{"formula": "ScGe2SbTe5", "sg": "Cm, #8", "xc": "hybrid DFT (HSE06)", "volume [Å³ per atom]": 30}
{"formula": "In2GaAsP2", "sg": "I-4m2", "xc": "PET-OMAD-S (machine-learned potential)", "volume [Å³ per atom]": 24}